r2SCAN run on tetragonal CaRh2Al9 (I41/amd, tetragonal) finished: average Bader volume per Ca atom = 14.4 Å³, average Bader volume per Rh atom = 34.1 Å³, average Bader volume per Al atom = 12.9 Å³
r2SCAN run on MoMnCo2 (P4/mmm) finished: average Bader volume per Mo atom = 14.6 Å³, average Bader volume per Mn atom = 11.1 Å³, average Bader volume per Co atom = 12.7 Å³
r2SCAN run on orthorhombic Tl3ThF7 (Cmcm, orthorhombic) finished: average Bader volume per Tl atom = 27.8 Å³, average Bader volume per Th atom = 16.2 Å³, average Bader volume per F atom = 13.8 Å³
r2SCAN run on cubic ordered Hf0.5Ti0.5V2 (F-43m, cubic) finished: average Bader volume per Hf atom = 16.9 Å³, average Bader volume per Ti atom = 12.3 Å³, average Bader volume per V atom = 16.8 Å³
r2SCAN+U run on monoclinic Li4PbMnO6 (C2, monoclinic) finished: average Bader volume per Li atom = 3.1 Å³, average Bader volume per Pb atom = 13.3 Å³, average Bader volume per Mn atom = 6.6 Å³, average Bader volume per O atom = 14.0 Å³
r2SCAN run on orthorhombic Y5CoIn2 (Pbam, orthorhombic) finished: average Bader volume per Y atom = 19.6 Å³, average Bader volume per Co atom = 34.4 Å³, average Bader volume per In atom = 40.3 Å³
r2SCAN+rVV10 run on monoclinic C6H16Cl4N2Pb (P21/c, monoclinic) finished: average Bader volume per N atom = 12.9 Å³, average Bader volume per H atom = 5.4 Å³, average Bader volume per Pb atom = 23.7 Å³, average Bader volume per C atom = 10.5 Å³, average Bader volume per Cl atom = 34.8 Å³
r2SCAN+rVV10 run on CsCl-type DySb finished: average Bader volume per Dy atom = 18.6 Å³, average Bader volume per Sb atom = 34.8 Å³
r2SCAN run on monoclinic Co19Si8B4 (C2, monoclinic) finished: average Bader volume per Co atom = 10.3 Å³, average Bader volume per Si atom = 10.4 Å³, average Bader volume per B atom = 7.0 Å³
r2SCAN run on TaV4Al3 (Pmmm) finished: average Bader volume per Ta atom = 20.9 Å³, average Bader volume per V atom = 13.4 Å³, average Bader volume per Al atom = 15.0 Å³
r2SCAN+U run on tetragonal CuMg30ZnO32 (P4/mmm, tetragonal) finished: average Bader volume per Cu atom = 8.7 Å³, average Bader volume per Mg atom = 4.4 Å³, average Bader volume per Zn atom = 8.6 Å³, average Bader volume per O atom = 13.9 Å³
r2SCAN run on tetragonal Mg3Al (I4/mmm, tetragonal) finished: average Bader volume per Mg atom = 9.6 Å³, average Bader volume per Al atom = 54.0 Å³
r2SCAN run on hexagonal Nb3B2S (P63/mmc, hexagonal) finished: average Bader volume per Nb atom = 12.6 Å³, average Bader volume per B atom = 12.3 Å³, average Bader volume per S atom = 18.7 Å³
r2SCAN run on hexagonal ZrIr6Si4 (P-6m2, hexagonal) finished: average Bader volume per Zr atom = 13.5 Å³, average Bader volume per Ir atom = 18.6 Å³, average Bader volume per Si atom = 8.3 Å³
r2SCAN run on Sr2WO5 (C2/c) finished: average Bader volume per Sr atom = 17.2 Å³, average Bader volume per W atom = 8.7 Å³, average Bader volume per O atom = 14.8 Å³
r2SCAN run on Sc3Pd3Al2 (P63/mcm) finished: average Bader volume per Sc atom = 12.9 Å³, average Bader volume per Pd atom = 27.1 Å³, average Bader volume per Al atom = 10.4 Å³